First-principles data

[DFT-r2SCAN] FeB-type YNi: formation energy per atom = -0.4 eV atom⁻¹